Within HSE06 ΔSCF on r²SCAN geometries, a Zn atom (neighbours O at 1.96, 2.00 and 2.02 Å; H at 1.65 Å; nearest metal Zn at 2.93 Å; 1.65 Å from the defect) at interstitial H (charge -1; as H on metal; nearest metals Zn at 1.7 Å, Zn at 1.7 Å, Zn at 3.2 Å, Ga at 3.3 Å and Ga at 3.3 Å) in a-Ga-Zn-O (cation ratio Ga:Zn = 1:1) (remark: not checked against measurements; a learned potential made the glass; usually not the lowest form at this charge; without the cell's charged background, about 0.2 eV higher per unit of positive charge) is found to have a core-level Zn 2p binding-energy shift (relative to its element's mean in the defect-free film) of 0.08 eV.
The metal atom (of those within 4 Å) whose 1s level changes most at interstitial H (charge +1) in a-Ga-Zn-O (cation ratio Ga:Zn = 1:2) was studied in r²SCAN ΔSCF (remark: not checked against measurements; a learned potential made the glass; without the cell's charged background, about 0.2 eV higher per unit of positive charge; some sites include a lasting rearrangement of the glass), where its core-level Zn 2p binding-energy shift (relative to its element's mean in the defect-free film, mean over 17 sites where that is Zn) equals 0.26 eV, its core-level Zn 2p binding-energy shift (relative to its element's mean in the defect-free film, lowest of 17 sites where that is Zn) equals -0.37 eV and its core-level Zn 2p binding-energy shift (relative to its element's mean in the defect-free film, highest of 17 sites where that is Zn) equals 1.06 eV.
A S vacancy (V_S) in cubic ZnS (charge -2, atom: Zn with 1 Zn at 2.41 Å and 3 S at 2.44 to 2.72 Å, 1.9 Å from the defect) was studied in r²SCAN ΔSCF (remark: such values missed their lab check, which had only other elements), where its core-level Zn 2p binding-energy shift (relative to the perfect crystal) equals -1.41 eV, its initial-state part of the Zn 2p shift (relative to the perfect crystal) equals -1.20 eV and its final-state (screening) part of the Zn 2p shift (relative to the perfect crystal) equals -0.21 eV.
Within LAK ΔSCF on r²SCAN geometries, a Zn atom (with a share of the trapped electrons; neighbours O at 1.95, 2.08 and 2.39 Å; nearest metal Ga at 2.36 Å; 2.25 Å from the defect) at interstitial H (charge -1; as a hydroxyl; nearest metals Zn at 2.2 Å, Ga at 2.6 Å, Ga at 2.7 Å, Ga at 2.8 Å and Ga at 2.9 Å) in a-Ga-Zn-O (cation ratio Ga:Zn = 5:1) (remark: not checked against measurements; a learned potential made the glass; metals trap two of the electrons; includes a lasting rearrangement of the glass; without the cell's charged background, about 0.2 eV higher per unit of positive charge) is found to have a core-level Zn 2p binding-energy shift (relative to its element's mean in the defect-free film) of 0.26 eV.
Within r²SCAN ΔSCF, a Zn atom (with a share of the trapped electrons; neighbours O at 1.93, 2.04 and 2.06 Å; nearest metal Ga at 2.53 Å; 1.64 Å from the defect) at an O vacancy (charge 0; the missing O was bonded to 1 Ga and 3 Zn; nearest metals Ga at 1.6 Å, Zn at 1.6 Å, Zn at 2.1 Å, Zn at 2.4 Å and Ga at 3.4 Å) in amorphous In-Ga-Zn oxide (In:Ga:Zn = 1:3:6) (remark: not checked against measurements; a learned potential made the glass) is found to have a core-level Zn 2p binding-energy shift (relative to its element's mean in the defect-free film) of 0.04 eV.
Within LAK ΔSCF on r²SCAN geometries, a Zn atom (neighbours O at 1.95, 1.95 and 2.03 Å; H at 1.66 Å; nearest metal Ga at 2.90 Å; 1.66 Å from the defect) at an O vacancy holding two H (charge 0; as two H on metals; the missing O was bonded to 1 In and 2 Zn; nearest metals Zn at 2.0 Å, In at 2.0 Å, Zn at 2.3 Å, In at 3.2 Å and Ga at 3.5 Å) in amorphous InGaZnO_x (In/Ga/Zn molar ratio 3/1/2) (remark: not checked against measurements; a learned potential made the glass) is found to have a core-level Zn 2p binding-energy shift (relative to its element's mean in the defect-free film) of 0.52 eV.
Within LAK ΔSCF on r²SCAN geometries, a Zn atom (neighbours O at 1.77 and 1.80 Å; nearest metal Zn at 2.86 Å; 2.45 Å from the defect) at an O vacancy (charge +2; the missing O was bonded to 1 Ga and 2 Zn; nearest metals Ga at 1.8 Å, Zn at 2.1 Å, Zn at 2.5 Å, Zn at 3.2 Å and Zn at 3.6 Å) in amorphous Ga-Zn oxide (Ga:Zn = 1:5) (remark: not checked against measurements; a learned potential made the glass; without the cell's charged background, about 0.2 eV higher per unit of positive charge) is found to have a core-level Zn 2p binding-energy shift (relative to its element's mean in the defect-free film) of 1.14 eV.
Within HSE06 ΔSCF on r²SCAN geometries, a Zn atom (neighbours O at 1.94, 1.97, 2.10, 2.20 and 2.30 Å; nearest metal Zn at 2.48 Å) in amorphous InGaZnO_x (In/Ga/Zn molar ratio 2/1/3) (sample 4, generated by quenching, no defect introduced) (remark: not checked against measurements; a learned potential made the glass) is found to have a core-level Zn 2p binding-energy shift (relative to its element's mean in the defect-free film) of -0.32 eV.
Within LAK ΔSCF on r²SCAN geometries, a Zn atom (neighbours O at 1.90, 1.95, 1.96 and 2.05 Å; nearest metal Ga at 2.79 Å; 2.31 Å from the defect) at an O vacancy (charge +2; the missing O was bonded to 1 In, 2 Ga and 1 Zn; nearest metals In at 2.1 Å, Zn at 2.3 Å, Ga at 2.4 Å, Ga at 2.4 Å and In at 2.8 Å) in amorphous InGaZnO_x (In/Ga/Zn molar ratio 1/3/2) (remark: not checked against measurements; a learned potential made the glass; without the cell's charged background, about 0.2 eV higher per unit of positive charge) is found to have a core-level Zn 2p binding-energy shift (relative to its element's mean in the defect-free film) of -0.01 eV.
A Zn atom (with a share of the trapped electrons; neighbours O at 1.95 and 2.05 Å; H at 1.69 Å; nearest metal In at 2.54 Å; 1.69 Å from the defect) at an O vacancy with one H 2.2 Å away (charge -1; as H on metal; the missing O was bonded to 2 In and 1 Zn; the metals nearest to the vacant site are Zn at 1.7 Å, In at 2.0 Å, In at 2.4 Å, Zn at 2.9 Å and Ga at 3.5 Å) in amorphous InGaZnO_x (In/Ga/Zn molar ratio 2/1/2) was studied in HSE06 ΔSCF on r²SCAN geometries (remark: not checked against measurements; a learned potential made the glass; metals trap two of the electrons, and in HSE06 such forms are almost never as stable as charge +1; without the cell's charged background, about 0.2 eV higher per unit of positive charge), where its core-level Zn 2p binding-energy shift (relative to its element's mean in the defect-free film) equals 0.45 eV.
A Zn atom (bonded to 4 O at 1.97 to 2.18 Å; 4.5 Å from the defect's centre; 0.9 Å into the amorphous InGaZnO4 from the interface) at an O vacancy with 2 N in place of 2 O beside it (charge +6; 4.0 Å into the amorphous InGaZnO4 from the interface) in a stack of model 2 of an amorphous SiO2 film on amorphous InGaZnO4 was studied in PBEsol ΔSCF on HSE06 geometries (remark: atoms' shifts narrowly missed their lab check; one small model of the interface; includes a wider rearrangement of the stack; an unsure alignment; atoms move off their sites; the defect has rebonded away from its first site; a final state kept from drawing electrons into an empty level), where its core-level Zn 2p binding-energy shift (relative to the same atom without the defect) equals 1.47 eV, its initial-state part of the Zn 2p shift (relative to the same atom without the defect) equals 1.39 eV and its final-state (screening) part of the Zn 2p shift (relative to the same atom without the defect) equals 0.08 eV.
Within HSE06 ΔSCF on r²SCAN geometries, a Zn atom (with a share of the trapped electrons; neighbours O at 1.89, 1.95 and 2.09 Å; nearest metal In at 2.61 Å; 3.49 Å from the defect) at interstitial H (charge -1; as a hydroxyl; nearest metals Ga at 2.3 Å, Ga at 2.5 Å, Ga at 2.5 Å, Ga at 2.9 Å and In at 3.3 Å) in amorphous InGaZnO_x (In/Ga/Zn molar ratio 1/4/1) (remark: not checked against measurements; a learned potential made the glass; metals trap two of the electrons, and in HSE06 such forms are almost never as stable as charge +1; includes a lasting rearrangement of the glass; without the cell's charged background, about 0.2 eV higher per unit of positive charge) is found to have a core-level Zn 2p binding-energy shift (relative to its element's mean in the defect-free film) of -0.45 eV.